Simulation summary

At the r2SCAN on HSE06 geometries level, W on In's site next to a vacancy of Zn in InGaZnO4 (space group P2/m) (Ga and Zn ordered in rows, charge +2, spin 1/2, on the In site with 6 O at a mean 2.19 Å, about C1 symmetry, nucleus: Ga with 5 O at 1.87 to 2.18 Å, 1.87 Å from the atom with the most spin) (remark: not fully relaxed) shows a C_Q(⁶⁹Ga) of -11.0 MHz and a N↑ − N↓ in the atom's Voronoi cell of -0.011 electrons.

At the r2SCAN on HSE06 geometries level, a V_Ga-B_Ga pair in α-GaN (charge -1, spin 1, about C1 symmetry, nucleus: Ga with 4 N at 1.92 to 1.99 Å, 3.62 Å from the atom with the most spin) shows a C_Q(⁶⁹Ga) of 16.4 MHz and a N↑ − N↓ in the atom's Voronoi cell of -0.007 electrons.

According to r2SCAN on HSE06 geometries, the point defect Zn_Ga in β-Ga₂O₃ (charge 0, spin 1/2, on the Ga site with 4 O at a mean 1.84 Å, about Cs symmetry, nucleus: Ga with 4 O at 1.83 to 1.87 Å, 4.43 Å from the atom with the most spin, mean of 2 alike) has a C_Q(⁶⁹Ga) of -14.7 MHz and a N↑ − N↓ in the atom's Voronoi cell of 0.000 electrons.